DFT results

EAM (force field) predicts that TiWCu2 (space group Pmm2) (remark: doubtful: it relaxed to a cell whose proportions differ from the given one's by over 8%) has a volume per atom of 15.0 Å3/atom.